Compound, Case, Theory, Remark, Result
*MoO2(NH)Br2 → *MoO2Br2 + *NH on β-Mo2N(001) (Mo/N-terminated), -, r2SCAN+rVV10//rev-vdW-DF2, the same calculation in rev-vdW-DF2 missed its lab check, activation barrier from the adsorbed reactant 1.36 eV
reaction Ti(CH3CH(CH3)O)2(NH3)* → Ti(CH3CH(CH3)OH)(CH3CH(CH3)O)(NH2)* on N/Ti-terminated TiN(100), -, rev-vdW-DF2, this method missed its lab check, activation barrier from the adsorbed reactant 1.05 eV
decomposition of surface-bound SiHOC(CH3)(CHC(CH3)(O)) to adsorbed acetylacetonate and adsorbed SiH on iridium (111), acac: acetylacetonate, optB88-vdW//rev-vdW-DF2, the same calculation in rev-vdW-DF2 missed its lab check, activation barrier from the adsorbed reactant 0.68 eV
the reaction SiO* → O* + Si* on Si-terminated tetragonal WSi2(112), -, rev-vdW-DF2, this method missed its lab check, activation barrier from the adsorbed reactant 0.39 eV; energy of the transition state relative to the gas-phase reactant -2.06 eV
the reaction Ru(CH3CH)Cp(CO)2* → RuCp(CO)2* + CH3CH* on Ru(10-15), -, rev-vdW-DF2, this method missed its lab check, activation barrier from the adsorbed reactant 0.01 eV
"H atom transfer from adsorbed CH2CHC to the Al-terminated Al3Ti(110) surface, leaving CHCHC*", -, RPBE//rev-vdW-DF2, -, activation barrier from the adsorbed reactant 1.42 eV
WBr2(a) → WBr(a) + Br(a) on the W(110) facet, -, r2SCAN+rVV10//rev-vdW-DF2, the same calculation in rev-vdW-DF2 missed its lab check, activation barrier from the adsorbed reactant 0.44 eV
reaction Mo(N(CH3)2)3* → Mo(N(CH3)2)2* + N(CH3)2* on Si-terminated hexagonal MoSi2(10-11), -, r2SCAN+rVV10//rev-vdW-DF2, the same calculation in rev-vdW-DF2 missed its lab check; the saddle has no imaginary mode on a rigid slab, activation barrier from the adsorbed reactant 0.12 eV